First-principles data

Formula	Symmetry	Method	Remark	Magnetic moment per atom [Bohr magnetons per atom]
trigonal GaNi₅Ca₂	P3̄m1	r2SCAN+rVV10	the magnetic order is undecided	0.14
rhombohedral PtK₄O₂	R3̄m	HSE06	-	0.00
tetragonal CoRb₂Cl₅	P4/mmm	r2SCAN+U+rVV10	-	0.00
orthorhombic Au₂Cs₃I	Cmmm	r2SCAN	-	0.00
monoclinic MgSiO₄H₂	Pm	r2SCAN0	-	0.00
FeB-type hafnium monoboride	Pnma	r2SCAN	-	0.00
hexagonal CuNi₄Lu	P6̄m2	PBE	-	0.10
orthorhombic FeSrN	Cmcm	r2SCAN	-	0.00
monoclinic Fe₂CaO₂S₂	C2/c	r2SCAN	-	0.00
orthorhombic magnesium tetraboride (MgB₄)	Pnma	PBE	-	0.00
hexagonal AlCaGe	P6̄m2	PBE	-	0.00
hexagonal ReGdC₂	P6₃/mmc	r2SCAN	-	1.74
AgNbO3	I4/mcm	r2SCAN	-	0.00
trigonal Cu₅Na₂S₅	P3m1	r2SCAN	-	0.00
tetragonal FeYC	P4₂/mmc	r2SCAN	-	0.00
Be2MnF6	C2	PBE	-	0.00
trigonal Cd₃La₂As₄	P3m1	r2SCAN	-	0.00
Rb2K2O(O2)	Cmmm	r2SCAN+rVV10	-	0.00
tetragonal Sr₂SiP₄	I4̄2d	PBEsol	-	0.00
Ag2SiP2	I-42d	r2SCAN	-	0.00
monoclinic calcium metavanadate (CaV₂O₆)	C2/c	r2SCAN+rVV10	-	0.00
Ba3GeSi2O9	P1	r2SCAN	-	0.00
KCo2O3	Cc	r2SCAN+U	-	0.17
hexagonal NiMoAs	P6̄2m	r2SCAN	-	0.00
orthorhombic MnTlO₃	Pnma	r2SCAN+U	-	0.79
tetragonal Fe₂MnLi₃F₁₂	I4₁md	r2SCAN+U	-	0.00
hexagonal lithium zinc nitride (LiZnN)	P6₃/mmc	r2SCAN	-	0.00
rhombohedral Ni₃ZnO₄	R3̄m	r2SCAN	-	0.00
tetragonal Ru₂SrKO₆	I4/mmm	r2SCAN	the magnetic order is undecided	0.50
orthorhombic PbSrBa	Pnma	r2SCAN	-	0.00
monoclinic TaZnMgN₃	C2/m	HSE06	-	0.00
hexagonal CoSc₂	P6₂22	PBEsol	-	0.00